Q: What does r²SCAN give for missing O atom with F added, near the boundary of amorphous SiO₂ on amorphous InGaZnO₄ (at a depth of 0.8 Å in amorphous InGaZnO₄ from interface 1) (remark: one site in one model; a lower structure may be missing; not checked against measurements)?
A: The binding energy (positive if bound) relative to interstitial F 3.8 Å into the amorphous SiO2 (Fermi level at mid-gap of amorphous InGaZnO4) is 2.88 eV and the binding energy (positive if bound) relative to interstitial F 3.8 Å into the amorphous SiO2 (Fermi level at the CBM of amorphous InGaZnO4) is 2.88 eV.